YFeSi (yttrium iron silicide) [P6̄2m] by r2SCAN → volume per atom 18.3 A^3/atom
Er₂Ni₃Si₅ (erbium nickel silicide) [Ibam] by r2SCAN → DOS at the Fermi level 0.24 per eV per atom
Pd8Si2Se [C2/m] by r2SCAN → E_form -0.49 eV per atom
CdMo6S8 [R-3] by r2SCAN → ε_2 at 0.5 eV excluding the intraband (Drude) term 19, ε_2 at 0.75 eV excluding the intraband (Drude) term 6.4, ε_2 at 1 eV excluding the intraband (Drude) term 3.6, ε_2 at 1.25 eV excluding the intraband (Drude) term 4.4, ε_2 at 1.5 eV excluding the intraband (Drude) term 8.1, ε_2 at 2 eV excluding the intraband (Drude) term 15
intermetallic ScZr₂Zn [Immm] by r2SCAN → ε_2 at 3 eV excluding the intraband (Drude) term 16, ε_2 at 5 eV excluding the intraband (Drude) term 5.5
La₈C₃NCl₄ [R3̄m] by r2SCAN → nitrogen 2p occupation number per atom 3.9, band center ε_2p − E_F of occupied N states -3.09 eV, chlorine 3p occupation number per atom 5.3, band center ε_3p − E_F of occupied Cl states -6.54 eV
CrMnCoGe [F-43m] by r2SCAN → total magnetic moment per atom 0.50 μ_B/atom
ScZr9In2 [P4/mmm] by r2SCAN → indium 5p occupation number per atom 2.5, band center ε_5p − E_F of occupied In states -2.30 eV